1. Ca2Pd3Cu(02-21) surface [R-3m]: DFT-r2SCAN surface energy 1.20 J/m2
2. MnV2O5(110) surface [Cmcm]: r2SCAN+U+rVV10 surface energy 1.01 J/m2
3. PrAgGe(10-13) surface [P6_3mc]: DFT-r2SCAN surface energy 1.14 J/m2
4. YAl2 [Fd-3m], (211) surface: DFT-r2SCAN surface energy 1.43 J/m2
5. ScRh3(111) surface [Pm-3m]: DFT-r2SCAN surface energy 1.99 J/m2
6. Be15CdSn16P32 [P-4], (112) surface: DFT-r2SCAN (remark: may be polar) surface energy 1.03 J/m2
7. MgHfCu4(210) surface [F-43m]: DFT-r2SCAN surface energy 1.88 J/m2
8. LaScAu [P4/nmm], (103) surface: r2SCAN+rVV10 surface energy 1.26 J/m2